Computed values

* ScV2B6 (space group P63/mmc): RPA@r2SCAN enthalpy of formation -0.79 eV per atom